Computed values

gas-phase reaction Al(allyl)Me2 → AlMe2 + allyl
functional: PBE0-D3(BJ)
d_min(Al-C) to the leaving ligand in the reactant: 2.039 Å
maximum Al-C distance to the leaving ligand in the reactant: 2.472 Å
total bond order to the leaving ligand (Wiberg-Mayer analysis): 1.02
q_Bader(LG), reactant (LG = leaving group): -0.78 e
bond snapping energy (electronic, unrelaxed fragments): 325 kJ mol⁻¹